First-principles data

Formula & Space group & Case & Method & Remark & Result \\
\hline
cubic Y2O3 & Ia-3 & V_O defect, charge -1, spin 1/2, about C1 symmetry, nucleus: O with 4 Y at 2.21 to 2.29 Å, 4.54 Å from the atom with the most spin & r2SCAN on HSE06 geometries & in a test radical the isotropic part was over 25% off the all-electron value & isotropic ¹⁷O hyperfine coupling a -11.6 MHz; axial ¹⁷O hyperfine coupling b (A∥ = a + 2b) -2.81 MHz \\
monoclinic HfO2 & P21/c & O_i-O_i, charge +1, spin 1/2, about C1 symmetry, nucleus: O with 1 O at 1.37 Å and 3 Hf at 2.21 to 2.82 Å, part of the defect and with the most spin & hybrid DFT (HSE06) & - & isotropic ¹⁷O hyperfine coupling a -46.9 MHz; axial ¹⁷O hyperfine coupling b (A∥ = a + 2b) -106 MHz; net spin on the atom (in its Voronoi cell) 0.570 electrons; net s spin on the atom (in its PAW sphere) 0.009 electrons; net p spin on the atom (in its PAW sphere) 0.520 electrons \\
α-quartz SiO2 & - & V_O-Mg_Si, charge +1, spin 1/2, about C1 symmetry, nucleus: O with 2 Si at 1.60 to 1.63 Å, 2.51 Å from the atom with the most spin & DD-PBE0 on HSE06 geometries & HSE06, which gave the structure, may spread the hole too far & isotropic ¹⁷O hyperfine coupling a -4.90 MHz; axial ¹⁷O hyperfine coupling b (A∥ = a + 2b) -8.47 MHz; quadrupole coupling eQVzz/h of ¹⁷O -5.33 MHz; net spin on the atom (in its Voronoi cell) 0.041 electrons \\
α-Al2O3 & R-3c & Zr_Al defect, charge -1, spin 1, about C3 symmetry, nucleus: O with 3 Al at 1.81 to 1.97 Å and 1 Zr at 2.23 Å, 2.23 Å from the atom with the most spin, mean of 3 alike & hybrid DFT (HSE06) & - & isotropic ¹⁷O hyperfine coupling a -1.76 MHz; axial ¹⁷O hyperfine coupling b (A∥ = a + 2b) -1.04 MHz; quadrupole coupling eQVzz/h of ¹⁷O 2.87 MHz; field-gradient asymmetry η 0.66; net spin on the atom (in its Voronoi cell) 0.048 electrons; net p spin on the atom (in its PAW sphere) 0.004 electrons \\
ZrHfO4 & Pc & V_O-V_O, polar orthorhombic phase, Hf and Zr in alternate (001) planes, charge +1, spin 1/2, on the O site with 1 Hf and 2 Zr at a mean 2.11 Å and the O site with 2 Hf and 2 Zr at a mean 2.19 Å, about C1 symmetry, nucleus: O with 2 Zr at 2.06 to 2.13 Å and 1 Hf at 2.15 Å, 2.13 Å from the atom with the most spin & r2SCAN on HSE06 geometries & in a test radical the isotropic part was over 25% off the all-electron value & isotropic ¹⁷O hyperfine coupling a -9.15 MHz; axial ¹⁷O hyperfine coupling b (A∥ = a + 2b) -3.14 MHz \\
β-Ga2O3 & - & V_Ga-Ge_Ga, charge 0, spin 1, on the Ga site with 4 O at a mean 1.84 Å and the Ga site with 4 O at a mean 1.84 Å, about C2h symmetry, nucleus: O with 4 Ga at 1.88 to 2.10 Å, 2.74 Å from the atom with the most spin, mean of 4 alike & DD-PBE0 on HSE06 geometries & - & isotropic ¹⁷O hyperfine coupling a -2.24 MHz; axial ¹⁷O hyperfine coupling b (A∥ = a + 2b) -2.28 MHz; quadrupole coupling eQVzz/h of ¹⁷O -2.32 MHz; net spin on the atom (in its Voronoi cell) 0.023 electrons \\
ZnGaInO4 & P2/m & O_i defect, Ga and Zn ordered in rows, charge +1, spin 1/2, about Cs symmetry, nucleus: O with 1 O at 1.31 Å and 2 In at 2.27 Å, part of the defect, 1.31 Å from the atom with the most spin & DD-PBE0 on HSE06 geometries & the state is in doubt & isotropic ¹⁷O hyperfine coupling a -33.6 MHz; axial ¹⁷O hyperfine coupling b (A∥ = a + 2b) -77.1 MHz; quadrupole coupling eQVzz/h of ¹⁷O 16.0 MHz; net spin on the atom (in its Voronoi cell) 0.425 electrons \\
wurtzite ZnO & P63mc & N on O's site next to interstitial Zn, charge +2, spin 1/2, about C1 symmetry, nucleus: O with 4 Zn at 1.92 to 2.02 Å, 3.22 Å from the atom with the most spin & DD-PBE0 on HSE06 geometries & - & isotropic ¹⁷O hyperfine coupling a -5.68 MHz; axial ¹⁷O hyperfine coupling b (A∥ = a + 2b) -7.28 MHz; quadrupole coupling eQVzz/h of ¹⁷O -1.05 MHz; net spin on the atom (in its Voronoi cell) 0.040 electrons \\